VASP (PBEsol) gives BP, doped with 10^17.4 cm⁻³ Si, grown at 1100 °C with anion share 0 a log10 of the holes per cm³ of 17.30, an acceptor level of 0.0745 eV, a log10 of the solubility per cm³ of 19.67 and a supersaturation of -0.787 eV.